First-principles data

compound & method & Bader partial charge averaged over Fe sites [e] & Bader partial charge averaged over Cr sites [e] & Bader partial charge averaged over O sites [e] \\
\hline
tetragonal iron(II) chromite & r2SCAN+U & 1.44 & 1.85 & -1.29 \\